Relaxed structures from a DFT study of interstitial H in amorphous In-Ta oxide (In:Ta = 5:1)

They can include metastable forms and reference structures, such as a clean host or a free molecule. Learned potentials proposed many of the starting structures, and made any amorphous part.

A periodic cell (HIn50O100Ta10, charge +1), relaxed in r2SCAN:
161
Lattice="12.9351 0 0 0 12.9351 0 0 0 12.9351" pbc="T T T"
In 9.881 8.162 0.023
In 10.111 3.474 0.106
In 3.176 4.792 0.258
Ta 11.308 0.611 0.355
In 6.923 5.928 0.527
O 2.836 8.39 0.542
O 9.678 12.331 0.833
O 3.44 2.904 0.93
O 6.004 8.643 1.091
O 0.381 10.015 1.194
In 5.369 0.089 1.318
O 11.335 4.693 1.276
O 8.507 7.086 1.335
O 7.08 11.902 1.338
O 6.227 2.039 1.361
O 0.042 6.597 1.416
O 3.907 11.252 1.438
O 12.223 12.368 1.472
O 10.496 1.961 1.589
O 10.313 9.078 1.945
O 1.999 0.755 2.009
O 2.694 5.786 1.99
In 1.135 8.17 1.983
In 1.769 11.609 1.976
In 4.245 9.266 2.072
O 5.891 5.346 2.344
In 5.078 3.335 2.453
H 10.583 8.286 2.475
In 7.508 8.795 2.493
In 11.791 10.554 2.595
In 8.68 12.149 2.656
Ta 12.258 5.277 2.849
O 0.764 3.953 2.86
O 2.407 9.422 2.969
In 0.788 1.891 3.192
O 8.513 3.865 3.222
In 9.066 5.847 3.212
O 10.924 6.759 3.343
O 5.206 0.152 3.371
In 10.1 2.482 3.604
O 8.011 10.404 3.583
O 12.732 8.988 3.744
O 0.574 11.593 3.735
O 3.515 3.719 3.789
Ta 2.332 5.342 3.82
O 5.394 8.813 3.808
O 0.621 6.347 3.927
O 7.629 7.254 3.885
O 11.86 1.371 3.952
In 5.508 6.632 3.959
O 11.247 4.229 4.091
O 10.501 11.452 4.075
O 8.093 0.467 4.264
O 6.105 2.618 4.402
O 3.529 6.584 4.411
Ta 6.215 0.715 4.762
In 1.482 9.885 4.815
O 1.64 1.374 5.044
O 3.296 10.936 5.012
In 12.1 12.554 5.033
In 11.86 7.731 5.083
In 7.551 3.891 5.239
In 9.083 10.293 5.327
O 8.992 5.483 5.459
In 3.074 2.795 5.629
O 1.784 4.519 5.613
In 5.126 10.002 5.581
O 9.347 2.648 5.705
O 6.286 5.718 5.697
O 9.794 8.377 5.775
O 4.4 1.032 5.886
O 5.926 11.926 5.912
In 2.551 12.638 5.867
In 7.912 7.254 6.013
O 1.812 8.245 6.037
In 10.63 4.464 6.151
O 7.147 9.305 6.38
O 0.656 11.531 6.355
O 11.786 6.259 6.524
In 9.091 0.764 6.68
O 12.047 9.306 6.731
O 11.238 0.416 6.772
O 6.879 1.108 6.786
O 8.934 11.611 6.924
O 12.174 3.542 7.064
In 0.588 5.124 7.227
O 3.932 6.616 7.171
O 4.065 3.433 7.261
O 7.077 3.826 7.405
O 4.227 9.332 7.407
Ta 5.28 0.196 7.523
In 5.239 5.101 7.487
Ta 2.754 7.928 7.607
In 12.672 1.648 7.669
O 3.551 12.249 7.674
O 1.816 1.382 7.81
In 10.589 8.142 7.827
O 8.61 6.987 7.975
Ta 0.096 10.5 7.975
In 7.616 10.517 8.131
O 1.469 6.614 8.386
O 1.596 9.609 8.366
O 8.881 1.583 8.722
O 6.053 11.757 8.713
Ta 8.005 3.272 8.905
In 3.087 2.767 8.99
O 9.455 4.383 9.02
O 6.334 6.191 9.036
O 9.015 9.209 9.042
O 4.871 1.313 9.073
O 1.159 3.891 9.127
O 0.294 12.053 9.074
O 11.545 6.954 9.226
O 11.692 9.784 9.281
In 2.168 12.819 9.329
In 4.512 9.961 9.356
Ta 7.655 7.505 9.532
O 11.924 1.726 9.579
O 3.931 4.591 9.641
O 6.503 9.104 9.649
O 3.287 8.11 9.673
In 2.068 5.51 10.114
In 10.269 0.709 10.187
O 3.68 11.708 10.236
In 10.445 5.629 10.349
O 6.901 3.579 10.353
O 8.951 12.028 10.359
In 12.438 8.213 10.64
In 10.008 10.31 10.588
In 5.497 0.098 10.701
O 2.147 1.616 10.682
In 5.34 5.534 10.792
O 8.885 6.961 10.786
In 0.219 2.777 10.876
O 1.017 6.935 11.316
O 1.261 9.469 11.295
O 11.5 4.161 11.443
O 7.119 0.974 11.628
O 6.496 7.105 11.632
Ta 2.682 8.18 11.591
O 4.264 9.405 11.573
O 3.467 6.328 11.721
O 6.122 11.288 11.74
O 11.48 12.37 11.668
O 10.009 1.642 12.012
O 1.411 4.313 11.976
O 11.204 6.852 12.006
In 6.42 9.221 12.021
O 11.345 9.511 11.963
O 8.534 9.648 12.179
In 0.003 10.949 12.262
In 3.62 11.285 12.292
In 6.796 2.841 12.446
In 8.044 12.1 12.392
O 4.258 0.417 12.486
O 5.436 4.553 12.633
In 12.725 5.534 12.622
O 1.72 12.084 12.67
O 12.899 1.688 12.766
In 2.287 1.356 12.922
O 8.246 4.3 12.899

A periodic cell (HIn50O100Ta10, charge +1), relaxed in HSE06:
161
Lattice="12.9351 0 0 0 12.9351 0 0 0 12.9351" pbc="T T T"
In 9.863 8.187 0.035
In 10.116 3.486 0.123
In 3.135 4.826 0.255
Ta 11.306 0.625 0.356
In 6.945 5.912 0.509
O 2.8 8.438 0.52
O 9.642 12.379 0.835
O 3.461 2.943 0.851
O 5.956 8.742 1.091
O 0.464 10.034 1.241
In 5.348 0.122 1.326
O 6.182 2.072 1.343
O 11.329 4.716 1.285
O 8.477 7.113 1.337
O 7.037 11.921 1.325
O 0.071 6.577 1.413
O 12.212 12.333 1.448
O 3.766 11.246 1.469
O 10.512 1.972 1.597
O 10.449 9.037 1.905
In 1.674 11.776 1.905
O 1.957 0.875 1.964
O 2.758 5.757 2.034
In 1.144 8.151 1.973
In 4.199 9.285 2.088
O 5.893 5.343 2.331
In 5.05 3.353 2.445
H 10.674 8.251 2.453
In 7.408 8.777 2.529
In 11.83 10.527 2.621
In 8.64 12.145 2.625
O 0.781 3.97 2.842
Ta 12.278 5.291 2.854
O 8.575 3.882 3.232
In 9.087 5.861 3.21
O 2.525 8.958 3.156
In 0.826 1.954 3.252
O 5.192 0.177 3.368
O 10.948 6.745 3.367
O 8.134 10.352 3.519
In 10.161 2.493 3.603
O 0.648 11.566 3.711
O 3.474 3.62 3.781
Ta 2.344 5.294 3.836
O 5.428 8.787 3.801
O 12.74 8.977 3.782
O 11.908 1.353 3.941
O 0.648 6.317 3.932
O 7.643 7.23 3.884
In 5.518 6.606 3.954
O 11.302 4.213 4.096
O 10.573 11.437 4.094
O 8.062 0.403 4.249
O 6.144 2.612 4.405
O 3.599 6.406 4.525
Ta 6.212 0.714 4.762
In 1.539 9.816 4.773
O 3.331 10.889 4.94
In 12.163 12.542 5.021
O 1.686 1.323 5.052
In 11.881 7.726 5.125
In 7.597 3.876 5.224
In 9.15 10.297 5.29
O 9.024 5.468 5.469
O 1.763 4.445 5.608
In 5.131 9.97 5.587
O 9.373 2.608 5.674
In 3.088 2.767 5.675
O 6.327 5.712 5.684
O 9.797 8.379 5.791
In 2.6 12.575 5.8
O 4.42 1.042 5.895
O 5.886 11.914 5.894
In 7.932 7.243 5.996
In 10.666 4.456 6.139
O 1.819 8.233 6.079
O 7.133 9.285 6.342
O 0.693 11.472 6.311
O 11.837 6.217 6.503
O 11.272 0.398 6.746
In 9.123 0.738 6.675
O 6.891 1.059 6.786
O 12.015 9.311 6.751
O 8.922 11.588 6.889
O 12.176 3.515 7.071
In 0.602 5.087 7.224
O 4.046 3.484 7.301
O 3.991 6.646 7.262
O 7.092 3.808 7.382
In 5.283 5.106 7.442
O 4.203 9.359 7.417
Ta 5.284 0.175 7.522
Ta 2.759 7.924 7.639
O 3.533 12.265 7.64
In 12.666 1.629 7.693
O 1.814 1.446 7.843
In 10.538 8.223 7.854
O 8.554 7.034 7.972
Ta 0.099 10.503 7.956
In 7.585 10.479 8.061
O 1.489 6.578 8.375
O 1.559 9.58 8.386
O 8.938 1.582 8.692
O 6.043 11.717 8.677
Ta 8.058 3.268 8.866
In 3.067 2.797 9.017
O 9.49 4.4 8.972
O 0.319 12.091 8.983
O 4.858 1.276 9.07
O 6.321 6.146 9.068
O 8.983 9.243 9.054
O 1.12 3.906 9.158
O 11.494 7.021 9.219
O 11.676 9.845 9.282
In 2.179 12.851 9.299
In 4.505 9.979 9.365
Ta 7.611 7.493 9.538
O 11.925 1.722 9.595
O 6.469 9.082 9.633
O 3.275 8.132 9.692
O 3.862 4.564 9.771
In 2.019 5.519 10.136
In 10.276 0.728 10.215
O 3.661 11.728 10.236
O 7.004 3.506 10.331
In 10.43 5.655 10.32
O 8.97 12.068 10.415
In 12.407 8.255 10.629
In 9.976 10.329 10.595
In 5.461 0.098 10.72
O 2.133 1.636 10.689
In 5.258 5.624 10.808
O 8.843 6.927 10.767
In 0.189 2.806 10.879
O 0.983 6.976 11.295
O 1.228 9.503 11.304
O 11.461 4.197 11.438
O 6.472 7.143 11.646
Ta 2.642 8.217 11.588
O 4.229 9.448 11.572
O 7.052 0.981 11.669
O 6.143 11.294 11.699
O 11.485 12.392 11.687
O 3.42 6.368 11.753
O 10.014 1.657 12.032
O 1.357 4.355 11.996
O 11.174 6.891 11.991
In 6.404 9.248 12.027
O 11.33 9.541 11.957
O 8.527 9.633 12.165
In 12.908 10.95 12.3
In 3.548 11.292 12.302
In 6.783 2.867 12.431
In 8.017 12.14 12.39
O 4.228 0.384 12.513
O 5.463 4.59 12.591
In 12.671 5.569 12.613
O 1.671 12.134 12.638
O 12.861 1.713 12.753
In 2.284 1.416 12.882
O 8.249 4.285 12.927

A periodic cell (HIn50O100Ta10, charge -1), relaxed in r2SCAN:
161
Lattice="12.9351 0 0 0 12.9351 0 0 0 12.9351" pbc="T T T"
In 10.208 3.503 0.144
O 8.366 4.293 0.094
In 10.173 8.365 0.319
In 2.391 5 0.417
In 7.134 5.986 0.415
Ta 11.339 0.65 0.461
O 3.258 3.157 0.544
O 2.725 8.451 0.487
O 9.678 12.492 0.921
O 0.711 6.167 1.189
H 11.902 8.034 1.18
O 6.065 8.787 1.181
O 0.357 10.198 1.158
O 6.083 2.213 1.332
O 11.375 4.859 1.25
O 8.686 7.111 1.322
O 7.091 12.044 1.411
In 5.371 0.242 1.456
O 3.734 11.211 1.575
O 10.656 2.078 1.668
O 12.233 12.488 1.682
In 0.873 8.21 1.802
In 4.858 3.81 1.855
In 1.599 11.799 1.925
O 2.047 0.885 1.985
O 9.781 9.69 1.953
O 3.378 5.605 2.093
In 4.191 9.215 2.121
O 6.22 5.442 2.294
In 7.752 8.919 2.421
In 11.65 10.504 2.535
In 8.717 12.036 2.728
O 0.97 3.926 2.753
Ta 12.397 5.21 2.856
O 2.399 8.836 3.02
In 9.142 5.891 3.138
In 0.897 1.935 3.319
O 8.696 3.861 3.258
O 11.1 6.639 3.357
O 5.333 0.064 3.491
In 10.243 2.47 3.704
O 3.684 3.636 3.675
O 12.666 9.016 3.708
O 0.804 6.326 3.78
O 7.765 10.493 3.771
Ta 2.519 5.311 3.851
In 5.631 6.667 3.857
O 7.758 7.361 3.851
O 5.323 8.768 3.866
O 0.734 11.552 3.861
O 11.986 1.333 4.066
O 11.524 4.122 4.103
O 10.51 11.413 4.153
O 8.22 0.378 4.447
O 3.718 6.445 4.574
O 6.225 2.49 4.7
In 1.589 9.721 4.679
Ta 6.323 0.634 4.902
O 3.311 10.858 5.03
O 1.868 1.367 5.066
In 11.866 7.728 5.079
In 12.153 12.453 5.051
In 7.648 3.897 5.181
O 9.106 5.5 5.409
In 9.021 10.278 5.359
In 3.43 2.725 5.493
O 1.963 4.411 5.52
O 6.367 5.699 5.629
In 5.157 9.946 5.597
O 9.426 2.639 5.777
O 9.825 8.376 5.813
In 2.59 12.563 5.932
O 4.482 0.916 5.999
In 7.944 7.217 5.968
O 1.858 8.17 6.021
O 5.984 11.823 6.071
In 10.67 4.468 6.261
O 11.96 6.169 6.407
O 7.148 9.223 6.414
O 0.664 11.696 6.58
In 9.158 0.646 6.656
O 12.112 9.323 6.718
O 11.272 0.319 6.783
O 12.317 3.451 6.87
O 6.959 0.971 6.986
O 8.973 11.488 7.04
In 0.722 5.028 7.102
O 3.985 6.563 7.225
O 4.081 3.422 7.281
O 7.108 3.798 7.371
In 5.32 5.055 7.433
O 4.238 9.298 7.444
Ta 5.313 0.118 7.647
In 12.693 1.616 7.623
Ta 2.792 7.879 7.604
In 10.526 8.296 7.833
O 3.574 12.146 7.762
O 1.802 1.243 7.872
O 8.447 6.923 7.965
Ta 0.113 10.497 8
In 7.541 10.423 8.148
O 1.488 6.547 8.323
O 1.563 9.505 8.332
O 9.756 4.355 8.531
O 9.076 1.503 8.672
Ta 8.267 3.224 8.71
O 6.052 11.685 8.857
In 3.053 2.725 8.97
O 1.127 3.831 9.02
O 6.155 6.091 9.129
O 11.473 6.991 9.097
O 8.935 9.107 9.097
O 4.85 1.275 9.15
O 11.556 9.802 9.193
In 4.48 9.964 9.401
In 2.159 12.765 9.417
Ta 7.509 7.372 9.528
O 0.379 11.739 9.498
O 11.952 1.616 9.55
O 3.303 8.056 9.678
O 6.444 9.052 9.681
O 3.826 4.508 9.769
In 1.963 5.468 10.077
In 10.362 5.612 10.143
In 10.281 0.686 10.287
O 7.489 3.501 10.308
O 3.692 11.709 10.353
In 12.363 8.261 10.536
O 8.956 12.024 10.489
In 9.877 10.222 10.628
O 2.109 1.619 10.672
O 8.634 6.551 10.709
In 5.465 0.094 10.814
In 0.141 2.759 10.833
In 5.1 5.593 10.946
O 0.92 6.988 11.199
O 1.247 9.481 11.207
O 11.341 4.193 11.335
Ta 2.62 8.188 11.561
O 4.233 9.397 11.59
O 7.115 0.967 11.672
O 6.381 7.145 11.672
O 1.099 4.383 11.802
O 3.264 6.29 11.813
O 11.029 6.987 11.805
O 11.496 12.465 11.773
O 11.408 9.634 11.897
O 6.119 11.29 11.856
In 0.08 11.056 11.999
O 10.007 1.673 12.089
In 6.425 9.23 12.067
O 8.559 9.561 12.205
In 6.985 2.855 12.434
In 3.648 11.262 12.425
In 12.466 5.691 12.483
In 8.05 12.135 12.481
O 4.256 0.409 12.613
O 5.682 4.531 12.612
O 1.729 12.167 12.621
O 12.889 1.748 12.764
In 2.273 1.418 12.861

A periodic cell (HIn50O100Ta10, charge -1), relaxed in HSE06:
161
Lattice="12.9351 0 0 0 12.9351 0 0 0 12.9351" pbc="T T T"
In 10.207 3.503 0.132
O 8.36 4.271 0.111
In 10.179 8.334 0.31
Ta 11.345 0.652 0.449
In 2.387 5 0.392
In 7.136 5.971 0.421
O 3.232 3.155 0.533
O 2.709 8.447 0.49
O 9.665 12.512 0.916
O 11.387 4.847 1.25
O 0.712 6.15 1.181
H 11.915 7.991 1.18
O 6.078 8.833 1.207
O 0.364 10.158 1.21
O 6.043 2.245 1.31
O 8.692 7.079 1.33
O 7.09 12.118 1.397
In 5.365 0.28 1.462
O 3.711 11.191 1.573
O 12.21 12.442 1.628
O 10.657 2.079 1.655
In 0.89 8.174 1.84
In 4.825 3.817 1.86
O 9.818 9.652 1.938
In 1.613 11.79 1.939
O 2.019 0.876 1.978
O 3.351 5.554 2.089
In 4.2 9.229 2.149
O 6.173 5.463 2.274
In 7.798 8.888 2.401
In 11.663 10.472 2.574
In 8.707 12.044 2.712
O 0.963 3.907 2.777
Ta 12.41 5.204 2.85
O 2.406 8.838 3.03
In 9.16 5.89 3.157
In 0.914 1.926 3.332
O 8.722 3.877 3.278
O 11.112 6.616 3.377
O 5.328 0.099 3.487
In 10.273 2.483 3.685
O 3.674 3.59 3.689
O 0.832 6.305 3.749
O 12.667 8.976 3.738
O 7.799 10.471 3.721
O 7.766 7.349 3.849
O 0.677 11.513 3.799
Ta 2.521 5.265 3.852
In 5.638 6.663 3.866
O 5.293 8.747 3.898
O 11.999 1.313 4.034
O 11.54 4.116 4.098
O 10.512 11.404 4.15
O 8.206 0.333 4.45
O 3.737 6.372 4.572
O 6.281 2.482 4.706
In 1.578 9.73 4.679
Ta 6.323 0.635 4.905
O 3.305 10.865 5.003
In 12.156 12.446 5.032
O 1.893 1.338 5.057
In 11.83 7.724 5.108
In 7.682 3.89 5.197
In 9.007 10.286 5.338
O 9.122 5.495 5.434
In 3.413 2.72 5.529
O 1.951 4.387 5.524
O 6.392 5.696 5.626
In 5.127 9.942 5.608
O 9.452 2.615 5.752
O 9.801 8.387 5.826
In 2.61 12.551 5.929
O 4.503 0.941 6.01
In 7.948 7.218 5.963
O 1.91 8.211 6.035
O 5.949 11.824 6.057
In 10.7 4.455 6.239
O 11.997 6.134 6.377
O 7.134 9.23 6.385
O 0.692 11.589 6.463
In 9.176 0.634 6.653
O 12.066 9.314 6.712
O 11.299 0.31 6.767
O 12.318 3.432 6.894
O 6.968 0.943 6.985
O 8.954 11.481 7.016
In 0.728 5.005 7.107
O 4.074 3.465 7.296
O 4.042 6.618 7.253
O 7.124 3.795 7.38
In 5.342 5.075 7.417
O 4.223 9.34 7.469
Ta 5.324 0.113 7.647
Ta 2.806 7.893 7.62
In 12.692 1.6 7.65
O 3.569 12.175 7.754
O 1.807 1.289 7.874
In 10.494 8.368 7.853
O 8.381 6.968 7.968
Ta 0.112 10.493 7.969
In 7.521 10.4 8.113
O 1.525 6.525 8.297
O 1.52 9.474 8.361
O 9.765 4.366 8.527
O 9.11 1.505 8.657
Ta 8.296 3.223 8.706
O 6.052 11.667 8.833
In 3.051 2.749 8.982
O 1.126 3.846 9.037
O 11.439 7.039 9.083
O 8.923 9.146 9.104
O 4.851 1.255 9.152
O 6.146 6.069 9.161
O 11.565 9.843 9.202
O 0.371 11.868 9.276
In 4.494 9.961 9.43
In 2.18 12.79 9.396
O 11.948 1.657 9.563
Ta 7.483 7.363 9.551
O 3.296 8.086 9.697
O 6.433 9.039 9.68
O 3.793 4.502 9.832
In 1.952 5.488 10.076
In 10.373 5.628 10.125
In 10.316 0.686 10.289
O 7.539 3.482 10.305
O 3.685 11.711 10.355
In 12.357 8.289 10.519
O 8.995 12.049 10.545
O 2.108 1.618 10.677
O 8.638 6.533 10.688
In 9.849 10.222 10.657
In 5.441 0.081 10.824
In 0.148 2.777 10.84
In 5.073 5.625 10.96
O 0.918 7.025 11.173
O 1.233 9.524 11.238
O 11.328 4.214 11.338
Ta 2.597 8.216 11.572
O 4.227 9.418 11.614
O 7.06 1.006 11.666
O 6.388 7.154 11.69
O 1.077 4.417 11.792
O 3.245 6.318 11.817
O 11.045 6.992 11.785
O 6.183 11.296 11.821
O 11.543 12.465 11.772
O 11.389 9.622 11.898
O 10.021 1.664 12.084
In 6.438 9.243 12.094
O 8.572 9.457 12.188
In 0.037 11.005 12.167
In 6.959 2.883 12.423
In 3.606 11.263 12.43
In 12.455 5.706 12.486
In 8.04 12.24 12.478
O 4.242 0.379 12.629
O 5.681 4.551 12.593
O 1.706 12.152 12.648
O 12.887 1.763 12.76
In 2.256 1.41 12.865

A periodic cell (In50O100Ta10), relaxed in r2SCAN:
160
Lattice="12.9351 0 0 0 12.9351 0 0 0 12.9351" pbc="T T T"
O 8.373 4.245 0.084
In 10.208 3.436 0.166
In 9.986 8.325 0.175
Ta 11.342 0.564 0.419
In 2.398 4.962 0.45
In 7.112 5.92 0.463
O 3.208 3.096 0.647
O 2.84 8.388 0.6
O 9.7 12.399 0.913
O 0.645 6.251 1.207
O 6.154 8.766 1.221
O 0.249 9.805 1.22
O 6.081 2.175 1.342
O 11.447 4.743 1.276
O 8.683 7.029 1.313
O 7.118 12.079 1.421
O 12.287 12.241 1.44
In 5.354 0.205 1.474
O 3.967 11.276 1.563
O 10.656 1.971 1.658
In 4.859 3.756 1.885
O 9.943 9.423 1.948
O 2.089 0.725 2.03
In 1.782 11.566 2.034
O 3.338 5.623 2.114
In 1.14 8.099 2.07
In 4.336 9.294 2.17
O 6.187 5.402 2.329
In 7.868 8.877 2.427
In 11.706 10.408 2.616
O 1.008 3.914 2.777
In 8.717 12.108 2.751
Ta 12.437 5.195 2.858
O 2.418 9.453 2.965
O 8.743 3.863 3.249
In 9.199 5.887 3.166
In 0.963 1.885 3.276
O 11.159 6.657 3.306
O 5.363 0.077 3.525
In 10.296 2.485 3.691
O 3.714 3.622 3.719
O 0.897 6.36 3.72
O 7.838 10.476 3.72
O 0.56 11.498 3.738
O 12.766 8.917 3.797
Ta 2.562 5.272 3.895
In 5.659 6.668 3.881
O 7.783 7.336 3.859
O 5.316 8.764 3.941
O 12.021 1.313 3.979
O 11.553 4.148 4.131
O 10.499 11.398 4.124
O 8.235 0.37 4.492
O 3.732 6.463 4.579
O 6.263 2.511 4.698
In 1.535 9.858 4.846
Ta 6.331 0.663 4.933
In 12.142 12.465 5.018
O 1.878 1.364 5.063
In 11.838 7.695 5.124
O 3.323 10.942 5.09
In 7.685 3.907 5.186
O 9.143 5.502 5.425
In 9.012 10.279 5.372
In 3.411 2.726 5.552
O 1.956 4.421 5.559
O 6.392 5.714 5.655
In 5.134 9.969 5.657
O 9.463 2.632 5.763
O 9.82 8.368 5.824
O 4.517 0.946 6.046
In 7.958 7.22 5.991
O 1.929 8.215 6.049
In 2.614 12.625 6.033
O 6.013 11.833 6.112
In 10.689 4.432 6.299
O 11.968 6.137 6.446
O 7.164 9.242 6.432
O 0.72 11.484 6.379
In 9.191 0.646 6.652
O 12.085 9.272 6.74
O 11.32 0.303 6.765
O 12.334 3.405 6.912
O 6.993 0.99 7.021
O 9.006 11.494 7.048
In 0.723 4.989 7.162
O 4.089 3.454 7.312
O 4 6.569 7.276
O 7.133 3.806 7.372
In 5.351 5.068 7.459
O 4.247 9.293 7.5
Ta 5.367 0.118 7.679
In 12.731 1.563 7.675
Ta 2.797 7.874 7.656
O 1.869 1.249 7.833
O 3.626 12.14 7.809
In 10.521 8.279 7.874
O 8.482 6.951 7.996
Ta 0.119 10.475 7.979
In 7.573 10.444 8.174
O 1.482 6.539 8.344
O 1.57 9.521 8.415
O 9.75 4.362 8.563
O 9.113 1.506 8.657
Ta 8.271 3.211 8.72
O 6.084 11.693 8.904
In 3.095 2.72 9.009
O 1.167 3.813 9.069
O 8.969 9.145 9.126
O 0.322 12.002 9.103
O 4.866 1.287 9.172
O 6.206 6.084 9.166
O 11.466 7 9.181
O 11.626 9.817 9.246
In 4.49 9.943 9.445
In 2.195 12.758 9.41
O 11.934 1.683 9.564
Ta 7.535 7.389 9.562
O 6.46 9.043 9.713
O 3.848 4.509 9.807
O 3.279 8.034 9.752
In 1.991 5.474 10.103
In 10.361 5.592 10.187
In 10.305 0.664 10.255
O 7.484 3.48 10.316
O 3.681 11.68 10.369
O 8.936 12.039 10.463
In 12.401 8.265 10.587
In 9.95 10.302 10.612
O 2.112 1.566 10.699
In 5.471 0.098 10.827
O 8.703 6.648 10.766
In 0.178 2.721 10.867
In 5.114 5.599 10.976
O 0.936 6.964 11.237
O 1.239 9.472 11.326
O 11.339 4.17 11.365
O 4.245 9.363 11.629
O 7.136 0.946 11.67
O 6.406 7.121 11.712
Ta 2.628 8.173 11.651
O 11.522 12.377 11.697
O 1.124 4.35 11.84
O 3.268 6.269 11.864
O 11.076 6.975 11.936
O 11.353 9.567 11.946
O 6.086 11.279 11.884
O 10.058 1.611 12.077
In 6.417 9.212 12.093
O 8.527 9.634 12.181
In 6.968 2.822 12.44
In 0.006 10.928 12.359
In 3.708 11.252 12.428
In 12.491 5.627 12.492
In 8.046 12.104 12.481
O 4.246 0.423 12.594
O 5.661 4.494 12.637
O 12.927 1.669 12.781
O 1.758 11.98 12.785
In 2.262 1.323 12.922

A periodic cell (HIn50O100Ta10, charge +1), relaxed in r2SCAN:
161
Lattice="12.9351 0 0 0 12.9351 0 0 0 12.9351" pbc="T T T"
In 2.331 1.334 0.027
In 9.994 8.214 0.116
In 10.108 3.413 0.15
In 3.179 4.778 0.272
Ta 11.449 0.629 0.35
In 6.976 5.902 0.538
O 2.906 8.418 0.568
H 9.96 11.184 0.797
O 9.715 12.136 0.79
O 3.445 2.896 0.958
O 6.168 8.78 1.195
O 0.339 9.956 1.204
O 11.372 4.616 1.299
O 8.624 7.013 1.303
O 7.184 12.082 1.319
In 5.377 0.11 1.366
O 6.23 2.055 1.37
O 0.076 6.571 1.423
O 3.968 11.281 1.476
O 12.181 12.313 1.495
O 10.441 1.832 1.605
O 9.961 9.521 1.789
O 2.004 0.709 2.043
O 2.743 5.798 2.005
In 1.199 8.141 1.985
In 1.766 11.555 2.014
In 4.346 9.317 2.135
O 5.964 5.347 2.365
In 7.895 8.877 2.389
In 5.103 3.362 2.468
In 11.736 10.436 2.625
In 8.664 12.14 2.76
O 0.826 3.937 2.857
Ta 12.291 5.254 2.867
O 2.425 9.486 2.942
In 0.845 1.896 3.235
O 8.578 3.856 3.212
In 9.083 5.861 3.181
O 5.272 0.131 3.42
O 10.973 6.669 3.372
In 10.145 2.465 3.623
O 12.765 8.939 3.732
O 7.839 10.471 3.688
O 3.516 3.658 3.79
Ta 2.367 5.309 3.829
O 7.686 7.343 3.83
O 0.528 11.54 3.75
O 11.898 1.343 3.939
O 0.667 6.323 3.931
In 5.568 6.7 3.928
O 5.272 8.798 3.932
O 11.344 4.157 4.127
O 10.451 11.452 4.083
O 8.125 0.498 4.351
O 6.129 2.633 4.423
O 3.607 6.476 4.453
Ta 6.231 0.743 4.822
In 1.495 9.875 4.819
In 11.826 7.721 5.046
O 3.283 10.964 5.049
In 12.088 12.532 5.03
O 1.647 1.383 5.101
In 7.595 3.913 5.221
O 9.031 5.504 5.418
In 9.012 10.31 5.366
O 1.79 4.501 5.631
In 5.117 10.018 5.625
O 9.372 2.664 5.723
In 3.101 2.8 5.663
O 6.338 5.748 5.666
O 9.809 8.41 5.762
O 4.415 1.04 5.922
In 2.54 12.646 5.929
In 7.942 7.278 5.968
O 1.899 8.249 6.027
O 5.939 11.931 5.979
In 10.652 4.472 6.139
O 7.155 9.307 6.424
O 0.649 11.544 6.387
O 11.784 6.282 6.535
In 9.105 0.773 6.696
O 12.101 9.27 6.716
O 11.253 0.432 6.768
O 6.887 1.124 6.843
O 8.939 11.625 6.972
O 12.172 3.572 7.118
In 0.601 5.14 7.236
O 3.964 6.613 7.213
O 4.091 3.456 7.289
O 7.116 3.846 7.392
In 5.293 5.112 7.451
O 4.248 9.343 7.458
Ta 5.286 0.188 7.56
Ta 2.787 7.932 7.624
In 12.686 1.668 7.658
O 3.559 12.25 7.72
In 10.642 8.083 7.801
O 1.822 1.367 7.851
O 8.639 6.95 7.928
Ta 0.111 10.475 7.979
In 7.612 10.524 8.161
O 1.479 6.625 8.397
O 1.613 9.589 8.371
O 8.917 1.571 8.747
O 6.061 11.769 8.774
Ta 8.01 3.252 8.904
In 3.112 2.766 9.014
O 9.456 4.355 9.049
O 6.329 6.198 9.039
O 9.03 9.173 8.987
O 4.862 1.326 9.098
O 1.185 3.892 9.136
O 0.303 11.987 9.138
O 11.55 6.906 9.25
O 11.695 9.725 9.258
In 4.537 9.947 9.409
In 2.155 12.808 9.374
Ta 7.684 7.49 9.467
O 11.977 1.702 9.595
O 3.931 4.57 9.711
O 3.307 8.093 9.707
O 6.536 9.097 9.673
In 2.088 5.519 10.124
In 10.318 0.692 10.196
O 6.897 3.583 10.341
O 3.675 11.697 10.281
In 10.435 5.601 10.387
O 9.014 12.005 10.372
In 9.998 10.23 10.549
In 12.466 8.183 10.633
In 5.462 0.096 10.716
O 2.153 1.602 10.725
O 8.841 6.897 10.745
In 5.362 5.53 10.812
In 0.259 2.796 10.868
O 1.034 6.923 11.346
O 1.291 9.445 11.303
O 11.493 4.124 11.471
O 7.119 0.988 11.57
Ta 2.716 8.163 11.621
O 4.304 9.39 11.592
O 6.471 7.081 11.728
O 11.579 12.391 11.699
O 3.479 6.32 11.757
O 6.116 11.277 11.769
O 11.379 9.518 11.938
O 1.413 4.307 11.986
O 11.204 6.852 12.022
O 10.034 1.554 12.062
In 6.46 9.188 12.058
O 8.568 9.624 12.126
In 0.051 10.908 12.265
In 3.66 11.259 12.34
In 8.006 12.123 12.315
In 6.775 2.832 12.437
O 4.278 0.414 12.516
In 12.718 5.513 12.638
O 5.445 4.532 12.654
O 1.75 12.046 12.729
O 0.025 1.72 12.823
O 8.263 4.253 12.885
